1. HfTiN (100) (Pmn2₁, No. 31), 6.3 Å slab: PBE mean distance to the nearest neighbour 2.040 Å, distance between the film's outermost nuclei 4.626 Å, shortest distance between two atoms 1.910 Å
2. Nb2WCN2 (P3m1), (11-20) surface, 7.4 Å film: PBE mean distance to the nearest neighbour 2.126 Å, distance between the film's outermost nuclei 5.827 Å, shortest distance between two atoms 2.018 Å
3. hcp Co (101̄0), 6.5 Å slab: PBE mean distance to the nearest neighbour 2.431 Å, distance between the film's outermost nuclei 4.864 Å, shortest distance between two atoms 2.424 Å
4. Sb₂Te₃ (R3̄m, No. 166), sheet, 1L nanosheet: PBE+D3(BJ) mean distance to the nearest neighbour 3.023 Å, height between the outermost atoms 7.405 Å, lattice constant a 4.237 Å